Compound & Theory & Remark & Result \\
\hline
gas-phase dissociation SiF2(OtBu)⁻ → SiF(OtBu)⁻ + F & ωB97M-V//ωB97X-D3(BJ) & not checked against measurements & ΔE of dissociation at 0 K 6.61 eV \\
H atom transfer from adsorbed COOH to the Al-terminated Al$_3$Ta(110) surface, leaving CO$_2$* & rev-vdW-DF2 & not checked against measurements & Δ$_r$E for separately adsorbed species -0.13 eV \\